DFT results

Nb₃VAu₂ (Amm2, #38) | optB88-vdW (remark: doubtful: it includes the strain energy of another functional's geometry) | energy of mixing from Nb2Au and V2Au in the Fmmm structure: 18.36 meV/atom